We ran HISS on a C dangling bond (backed by three C, a C on a Si site of the top layer) with added SH near the interface of SiO2 on the polar faces of 4H-SiC (model 4) (1.1 Å into the 4H-SiC from interface 1, the Si face, (0001), of 4H-SiC against SiO2) (remark: one site in one model; the site was built around H, so may be tight; a lower structure may be missing; its depth differs with its charge; not checked against measurements) and found that its passivation reaction energy (negative if exothermic) exchanging atoms with orthorhombic S8 and H2 molecules (Fermi level at mid-gap of 4H-SiC) is -0.57 eV and its passivation reaction energy (negative if exothermic) from H2S, releasing 1/2 H2 (Fermi level at mid-gap of 4H-SiC) is -0.07 eV.